copper (Cu) (space group Fm-3m, cubic), Mg impurity on the (111) surface, with respect to substitutional Mg on a mid-terrace top-layer Cu site, unreconstructed stepped (332) surface with 11.7 Å wide terraces separated by close-packed, {111}-microfaceted B steps, one Mg every 7.6 Å along the step direction | r2SCAN+rVV10 on rescaled PBEsol geometries (remark: not checked against measurements) | site energy (in place of a step-edge Cu atom): -0.24 eV | site energy (in place of a top-layer Cu atom at the step's foot): 0.51 eV | site energy (attached to the step as an adatom, with the extra Cu atom at the bulk's energy): -0.09 eV | site energy (as an adatom on the terrace, with the extra Cu atom at the bulk's energy): 0.38 eV